Simulation summary

formula & space group & case & method & Seebeck coefficient with 10²⁰ holes per cm³ at 900 K from the bands alone [μV/K] & conductivity mass with 10²⁰ holes per cm³ at 900 K [mₑ] & complexity factor with 10²⁰ holes per cm³ at 900 K & peak power factor with holes at 900 K for 10 fs [μW/(cm K²)] & peak power factor with holes at 900 K for 10 fs along the best axis [μW/(cm K²)] & ratio of the best axis's peak power factor with holes at 900 K to the worst axis's at that doping \\
\hline
MgSb$_2$Te$_4$ & R-3m, rhombohedral & temperature: 900, bands: hse06, doping: 20 & Boltzmann transport at a constant relaxation time (r2SCAN's bands fitted to HSE06's, with spin-orbit coupling) & 138 & 0.55 & 0.6 & 28.7 & 40.4 & 1.5 \\
CuBS$_2$ & I-42d, tetragonal & temperature: 900, bands: hse06, doping: 20 & Boltzmann transport at a constant relaxation time (r2SCAN's bands fitted to HSE06's, with spin-orbit coupling) & 395 & 1.53 & 3.2 & 75.0 & 85.8 & 1.6 \\